Ba2ScTaO6 in Amm2, -0.5% uniaxial strain along [010] by DFT-PBE (remark: doubtful) => electron effective mass m* 0.72 m₀
LiF2H in R-3m, +2% biaxial strain in the (0001) plane by DFT-PBEsol => calculated bandgap energy 7.82 eV
IrPtNi2Si4 in Pm, +2% biaxial strain in the (100) plane, other dimensions held by MACE-MPA-0 (machine-learned potential) => strain energy Es 11.98 meV atom⁻¹, ⟨σ∥⟩ (tension positive) 6.627 GPa
Ga3AlP4 in Pmm2, -3% uniaxial strain along [001], other dimensions held by HSE06@PBE => calculated direct gap Eg,dir 2.062 eV
cadmium germanium diphosphide (CdGeP2) in R3m, +3% biaxial strain in the (0001) plane, other dimensions held by DFT-PBEsol (remark: doubtful) => average electron speed at the Fermi level 3.429 10⁵ m/s
Mn3SnN in R-3m, +0.5% biaxial strain in the (0001) plane by LAK => magnetic moment 0.00 μB/atom; vs observed: unstrained Mn3SnN (perovskite, Pm-3m): saturation moment per atom = 0.396 μB (ferromagnetic, per Mn atom)
Ga4Al2PAs5 in Cm, +1.5% biaxial strain in the (100) plane by DFT-PBEsol => directional harmonic mean hole mass ⟨1/mh*⟩⁻¹ 0.134 m₀, strain energy Es 4.796 meV atom⁻¹, ⟨σ∥⟩ (tension positive) 2.336 GPa
HfSnSSe3 in P3m1 by PBE+D3(BJ) (remark: doubtful: the gap is so narrow that the bands may be inverted) => directional harmonic mean hole mass ⟨1/mh*⟩⁻¹ 0.269 m₀
InFeO3 in R-3 by DFT-PBE => mass per unit volume 6.184 g cm⁻³, average nearest-neighbor distance 2.001 angstrom, cell length a 5.340 angstrom, cell parameter along the c axis 14.27 angstrom, average distance from the In site to its 6 nearest neighbors 2.212 angstrom
LaScBr4Cl2 in Pm, +1.5% uniaxial strain along [001] by DFT (r2SCAN) => volume 32.1 Å3/atom
ScInGaN3 in P3m1, -1.6% biaxial strain in the (10-10) plane by DFT-PBEsol => cell parameter along the c axis 7.514 angstrom, mass per unit volume 6.931 g cm⁻³, average nearest-neighbor distance 2.171 angstrom, minimum first-shell distance around In 2.262 angstrom, longest In bond length in the first coordination shell 2.301 angstrom, strain perpendicular to the (10-10) plane 1.278 %
L10 PtZn, +0.5% biaxial strain in the (001) plane by WC => DOS within ~0.2 eV of EF 0.217 states/eV per atom, average electron speed at the Fermi level 11.10 10⁵ m/s
TiV3O8 in P2/m, +1% biaxial strain in the (001) plane by DFT (r2SCAN) => volume 10.0 Å3/atom
ZrSiC2 in P6_3mc by DFT-PBEsol => electron effective mass m* 0.47 m₀
ordered Zn0.25Cd0.75Te in P-43m, -1.2% uniaxial strain along [110] by HSE03 => calculated direct gap Eg,dir 1.676 eV
Janus SnSSe in P3m1 by optB88-vdW => volume 25.5 Å3/atom